Simulation summary

When TlAsF6 (R-3m, #166) is calculated with GW (G0W0@PBEsol), the calculated energy gap is 8.66 eV.

When FeAuF6 (R-3) is calculated with TASK, the calculated energy gap is 1.20 eV.

We ran hybrid DFT (HSE06) on HgLaMg2P3 (P63/mmc, #194) and found that its calculated energy gap is 0.49 eV.

When Na8Se3S (Pm-3m) is calculated with evGW0@r²SCAN, the calculated energy gap is 4.13 eV.

When Ga2SrS2Se2 (Cccm, #66) is calculated with HSE12, the calculated energy gap is 3.57 eV.

We ran WC on LaCO3F (P-62m, #189) and found that its calculated energy gap is 4.13 eV.

We ran MS2 on TiBaAs2 (P63/mmc, #194) (biaxially strained by +1.2% in the (0001) plane) and found that its calculated energy gap is 0.00 eV.

We ran BLYP on SnAlTiPbO6 (Pm, #6) and found that its calculated energy gap is 0.00 eV.